Within rev-vdW-DF2, oxygen outdiffusion at the ruthenium (10-10) surface (absorbed O (up to 2.15 Å deep) to adsorbed, each in its lowest-energy site, 1.4 atoms/nm²) is found to have a ZPE-uncorrected overall barrier of 0.11 eV, a ZPE correction to the activation energy of -0.02 eV and a preexponential factor A at 300 °C of 7.8e+12 s⁻¹. Within r2SCAN+rVV10, one Ru atom on free-standing monolayer 1H-MoTe2 with one Mo vacancy (where it lands, in a periodic sheet of 62 atoms) is found to have an ε_HOMO relative to E_vac on the atom's side of -4.69 eV and an E_LUMO − E_vac (atom side) of -4.11 eV. rock-salt ScSb in Fm-3m (r2SCAN structure) was studied in r2SCAN with spin–orbit coupling (remark: without dispersion, so weakly bound layers or chains may lie too far apart), where its vF (Fermi-surface average) equals 6.80 ×10⁵ m/s. Within r2SCAN+rVV10//rev-vdW-DF2, the reaction Ni(tmeda)Cl2* → Ni(CH3N(CH2)CH2CH2N(CH3)CH3)Cl2* + H* on Ni/Si-terminated NiSi(111) precovered with 2.6 Si per nm² (1.54 nm² cell, tmeda: tetramethylethylenediamine) (remark: the same calculation in rev-vdW-DF2 missed its lab check on clean surfaces' barriers; may be bound too weakly, as this method favours another spin) is found to have a transition-state energy referenced to the vapor-phase reactant of 0.70 eV. Within rev-vdW-DF2, cyclo[CCCCHCHCH] adsorbed on Si-terminated tetragonal WSi2(112) (remark: this method missed its lab check) is found to have a formation energy with CH4(g) and H2(g) as reference states of 6.69 eV. Within r²SCAN, a Ni-on-Pb substitution in macedonite (PbTiO3) is found to have a shortest Ni–O bond length, q = +1 of 1.79 Å, a Ni off-site displacement, q = +1 of 1.34 Å, a shortest Ni–O bond length, q = 0 of 1.86 Å, a Ni off-site displacement, q = 0 of 1.51 Å, a shortest Ni–O bond length, q = -1 of 1.97 Å and a Ni off-site displacement, q = -1 of 1.62 Å. The reaction O-AlMeCl* + H2O → O-AlCl(OH)* + CH4 (co-reactant's ligand exchange; following O-H* + AlMe2Cl → O-AlMeCl* + CH4; the grafted Al is bonded to one O and one OH of the surface) on α-cristobalite SiO2(101) with 4.9 single silanols per nm² (1.63 nm² cell) was studied in transition-state theory on ωB97M-V//r2SCAN+rVV10 with a CCSD(T) cluster correction (remark: r2SCAN+rVV10 missed its lab check on barriers), where its log10 of the gas-surface reaction rate in s⁻¹ per free site at a reactant gas pressure of 1 Torr and 200 °C equals -1.8, its log10 of the gas-surface reaction rate in s⁻¹ per free site at a reactant gas pressure of 1 Torr and 300 °C equals -1.3, its log10 of the gas-surface reaction rate in s⁻¹ per free site at a reactant gas pressure of 1 Torr and 400 °C equals -1.0, its log10 of the rate constant in s⁻¹ from the adsorbed state at 100 °C equals -4.6, its log10 of the rate constant in s⁻¹ from the adsorbed state at 200 °C equals -1.2 and its log10 of the rate constant in s⁻¹ from the adsorbed state at 300 °C equals 1.1. A Nb-on-In substitution in ZB InP (neutral charge state, spin magnetic moment 2 μB) was studied in r²SCAN, where its d(Nb–P) for the 4 closest P atoms equals 2.48 Å and its Nb–P bond-stretching stiffness for each of the 4 P atoms closest to Nb equals 7.3 eV/Å². Within ωB97M-V//ωB97X-D3(BJ), gaseous Ni(MeCp)2 (name: bis(methylcyclopentadienyl)nickel) is found to have a proportion of Ni 3d character in the extra electron's orbital in the optimised anion structure of 69 %, a proportion of C 2p character in the extra electron's orbital in the optimised anion structure of 22 %, a proportion of Ni 4s character in the extra electron's orbital in the optimised anion structure of 8 % and an rms radius of the added electron's orbital at the anion equilibrium geometry of 1.6 Å. Within PBEsol on r2SCAN+rVV10 geometries, a freestanding (100)-oriented film of θ-phase Al2O3 (C2/m, 6 cation layers thick) (indices based on a 11.8 × 2.9 × 5.6 Å unit cell, 2×1 supercell, coverage of 2 H2O per 33 Å² on each side) (remark: not checked against measurements) is found to have an excess energy over the bulk corundum-type α phase (space group R-3c) and isolated H2O at 0 K of 91.0 meV per cation and an energy of the crystal that it was cut from relative to the bulk α (corundum, R-3c) phase of 94.7 meV per cation. Within HSE06, oxygen interstitial close to the amorphous Al2O3/amorphous InGaZn4O7 interface (7.0 Å into the amorphous InGaZn4O7 from interface 2, bonded to 1 In + 3 Zn at charge +2, bonded to 1 Ga + 2 In + 1 Zn at charge -2) (remark: one site in one model; shallow levels aren't counted; the defect moves or rebonds away from this site) is found to have a most stable defect charge state with the Fermi energy at the amorphous InGaZn4O7 valence-band edge of 2 e and a thermodynamically stable charge state for EF at the a-InGaZn4O7 CBM of -2 e. Within RPBE//rev-vdW-DF2, the reaction iPr-dad* → CH3CH(CH3)NCHCHNC(CH3)CH3* + H* on Al/Ni-terminated NiAl(110) (iPr-dad: 1,4-diisopropyl-1,4-diazabutadiene) (remark: not checked against measurements) is found to have a reaction energy for separately adsorbed reactants and products of 0.23 eV. Within HSE06 ΔSCF on r2SCAN+rVV10 geometries, a Cl atom (bonded to Ga of the surface; accepting an H bond from O) of reacted TaCl5 (split into Cl4Ta (on In and O) and Cl (on Ga)) on am-InGaZnO4 with a surface OH concentration of 6.9 per nm² (at a coverage of 0.86/nm²) (remark: not checked against measurements; one small patch, and a learned potential made the glass; the surface is metastable, as it has a lower form; other products may be lower) is found to have a Cl 2p3/2 core-level shift vs. the mean of the non-equivalent Ta-bonded Cl sites in gaseous TaCl5 of -3.12 eV. Within r²SCAN, an O atom (bonded to 1 In, 1 Ga and 2 Zn; to 1 Ga and 2 Zn without the defect; 3.39 Å from the defect) at interstitial H (charge -1; as a hydroxyl; nearest metals Zn at 2.5 Å, Zn at 2.6 Å, Zn at 2.6 Å, In at 2.9 Å and In at 2.9 Å) in amorphous InGaZnO_x (In/Ga/Zn molar ratio 5/1/3) (remark: not checked against measurements; a learned potential made the glass; metals trap two of the electrons, and in HSE06 such forms are almost never as stable as charge +1; includes a lasting rearrangement of the glass; without the cell's charged background, about 0.2 eV higher per unit of positive charge; with the core hole its sign may differ) is found to have an O 1s XPS binding energy shift (initial-state approximation) referenced to the mean of all O sites in the defect-free film of 0.35 eV and a defect-induced initial-state shift in the O 1s binding energy of the same atom of -0.05 eV. Within r2SCAN+rVV10, C-alloyed polar Pca2₁ Hf0.5Zr0.5O2 with C on 6.25% of cation sites (zero stress, single Hf15Zr15C2O64 SQS, lowest-energy unconstrained switching path found, 32 f.u. reversed) is found to have a transition-state cell volume normalised by the number of cation sites of 34.70 Å^3 and a calculated VBM–CBM gap (at the transition state) of 3.7 eV. Within r²SCAN, tetragonal (P42/nmc) ZrO2 (clamped to the polar phase's (011) plane at 0% biaxial strain, in its own lowest orientation) (remark: not checked against measurements) is found to have a short lattice constant of the pseudocubic cell of 5.086 Å, an intermediate pseudocubic lattice parameter of 5.086 Å and a longest edge of the pseudocubic cell of 5.286 Å. F2 adsorbed on 4H-SiC(0001), with one OH on each top Si atom (coverage 1.02 per nm², reacted: split into F (on Si) and HF (with H from the surface, unbound), 1 F-F bond opened) was studied in HSE06-D3//r2SCAN+rVV10 (remark: not checked against measurements; an idealized termination; other products may be lower), where its reactive adsorption energy from the gas (negative if exothermic) equals -4.04 eV. Within a collision-limit estimate on ωB97M-V//PBE0-D3(BJ), the gas-phase reaction GaBr3(thf) → GaBr3 + THF (thf: tetrahydrofuran) (remark: not checked against measurements) is found to have a log10(k∞,max/s⁻¹) at 200 °C of 6.3, a log10(k∞,max/s⁻¹) at 300 °C of 8.4 and a log10(k∞,max/s⁻¹) at 400 °C of 9.9. Within r²SCAN, N in an interstitial position in monoclinic HfO2 (at the energy minimum of the migration path) (remark: not checked against measurements) is found to have a lowest of the three principal elastic dipole components, charge +3, Fermi level pinned to the VBM (positive = lattice dilation) of 4.2 eV, an intermediate principal value of the elastic dipole tensor (positive = expansive) for charge state +3, Fermi level at the VBM of 11.1 eV and an elastic dipole tensor, max. principal value (q = +3, EF at VBM, > 0 for expansion) of 17.2 eV. Within ωB97M-V//ωB97X-D3(BJ), gaseous GaF(NH2) (name: amidofluorogallium) is found to have a proportion of Ga 4s character in the extra electron's orbital in the optimised anion structure of 47 %, a proportion of Ga 4p character in the extra electron's orbital in the optimised anion structure of 20 %, a proportion of N 2p character in the extra electron's orbital in the optimised anion structure of 13 %, a proportion of F 2p character in the extra electron's orbital in the optimised anion structure of 7 %, an added-electron orbital character not attributable to occupied free-atom shells (geometry-optimized anion) of 6 % and an rms radius of the added electron's orbital at the anion equilibrium geometry of 1.9 Å. Within scalar-relativistic r2SCAN, the chlorine–potassium neutral-atom pair in isolation (lowest-lying state found, measured from the free-atom dissociation limit) (remark: not checked against measurements) is found to have an interatomic potential energy U(r) at r = 1 Å of 86.59 eV, an interatomic potential energy U(r) at r = 1.1 Å of 57.09 eV, an interatomic potential energy U(r) at r = 1.2 Å of 38.98 eV, an interatomic potential energy U(r) at r = 1.3 Å of 27.72 eV, an interatomic potential energy U(r) at r = 1.4 Å of 19.74 eV and an interatomic potential energy U(r) at r = 1.5 Å of 13.41 eV. A free-standing (0001) nanofilm (thickness 3.02 nm) of MoP in P-6m2 (19-layer slab, Mo-terminated on both sides) was studied in r²SCAN (remark: this method missed its lab check on elements' work functions), where its work function equals 4.12 eV. SiCl3N(CH3)2 adsorbed on Si-terminated ZrSi2(021) (axes c < a < b) was studied in rev-vdW-DF2, where its intramolecular C–N bond length of the adsorbed species equals 1.47 Å, its intramolecular N–Si bond length of the adsorbed species equals 1.72 Å and its longest intra-adsorbate Si-Cl bond length equals 2.06 Å. CH3CHCHC* dissociation to CH2CHCHC* + H* at the (111) surface of rhodium was studied in rev-vdW-DF2 (remark: not checked against measurements), where its reaction energy for separately adsorbed reactants and products equals -0.33 eV. (ethylcyclopentadienyl)(pyrrolyl)ruthenium adsorbed on AlN(0001) with 3/4 ML NH2 and 1/4 ML NH3 on the top-layer Al atoms (1.00 nm² surface unit cell) was studied in r2SCAN+rVV10 (remark: the polar slab has an unscreened field), where its μ_cell(after adsorption) − μ_cell(before adsorption), positive for the positive end outward equals 0.41 e Å, its zero-point energy correction to the adsorption energy equals 0.02 eV and its entropy of adsorption in the harmonic approximation at 250 °C and 1 bar equals -188 J/(mol K). the gas-phase dissociative electron attachment e⁻ + OsCp2 → OsCp + Cp⁻ was studied in r2SCAN-D4//ωB97X-D3(BJ) (remark: not checked against measurements; a structure keeps a stray imaginary mode), where its thermodynamic energy threshold E_thr at 0 K equals 4.80 eV. Ta dissolved in Ti2N in P42/mnm (Δμi ≤ 0 and vacancy E_f ≥ 0 as the only bounds on the rich limits, no limits from other compounds) was studied in r²SCAN (remark: this method missed its lab check), where its equilibrium activation energy for diffusion by the Ti vacancy mechanism, relative to its most stable site (Ti-rich limit) equals 6.85 eV and its equilibrium activation energy for diffusion by the Ti vacancy mechanism, relative to its most stable site (N-rich limit) equals 4.65 eV. Within HSE06, a dangling bond of O3≡Si• type near the SiO2/Si0.5Ge0.5(001) interface (Si0.5Ge0.5 strained to Si) (3.6 Å into the amorphous SiO2 from interface 2, total charge 0, reaction: Si• + HF → Si-F + H) (remark: one path at one site in one model; the released atom ends up bonded, not free; not checked against measurements) is found to have a forward energy barrier of 1.09 eV. The complex formed by a Ge vacancy and a Ti-on-Ge substitution in rutile GeO2 (at the energy minimum of the migration path) was studied in HSE06 (remark: a rival form or path lies close; not checked against measurements), where its charge-state -4 relaxation volume, Fermi level pinned to the valence band edge equals 14.8 Å^3 and its charge-state -4 relaxation volume, Fermi level pinned to the conduction band edge equals -19.0 Å^3. Within r2SCAN+rVV10, the reaction Si-N + H2O → Si-OH + H-N of one molecule with one Si-N bond in amorphous SiBCN (hydrogen content 8 at.%, cell composition Si28B24N54C8H10) (single reaction site picked for a low TS: breaking bond 1.84 Å, first shell of attacked Si 4 N, first shell of leaving N 3 Si, angles to the bond at leaving atom 108° and 129°) (remark: this method missed its lab check on reaction energies; the glass is a bond-switching model; this glass's gap and easiest reactions may be those of defects) is found to have an overall reaction energy from the free gas molecule and guest-free glass to the product (negative if downhill) of -2.16 eV. Within PBEsol on r2SCAN+rVV10 geometries, a free-standing (0001) film of 4 cation layers cut from layered hexagonal (P63/mmc) ZnO (indexed on a 3.4 × 3.4 × 4.4 Å cell, bare) (remark: not checked against measurements) is found to have a surface energy per unit area (mean of both faces) of 0.5 J/m2, a total energy with respect to the bulk wurtzite structure (space group P63mc) of 270.3 meV per cation, an energy of the crystal that it was cut from relative to the bulk wurtzite (P63mc) phase of 122.7 meV per cation and an unsigned vacuum potential jump ΔV_vac between opposite faces of 0.00 eV. Hf0.5Zr0.5O2:Tb (Pca2₁, 12.5% cation-site substitution, 3.12% of O sites vacant for charge balance) (zero external stress, random alloy modelled by one Hf14Zr14Tb4O62 SQS) was studied in r2SCAN+rVV10, where its Q_Bader(Tb), mean equals 2.20 e, its Q_Bader(Hf), mean equals 2.72 e, its Q_Bader(Zr), mean equals 2.68 e and its Q_Bader(O), mean equals -1.36 e.